Computed values

Calculations on cobalt diffusion via vacancies in tetragonal Ti2CN (No. 141) (ordered compound, not a random alloy, X_Ti–V_Ti pair (X = migrating atom)) with optB86b-vdW on r2SCAN geometries (remark: the same calculation in r2SCAN missed its lab check) yield an activation energy of diffusion at a fixed vacancy concentration of 3.45 eV.